Ba₃Cu₂O₅ [Immm] by HSE -> density of states N(E) averaged over approximately EF ± 0.2 eV 0.144 states/eV per atom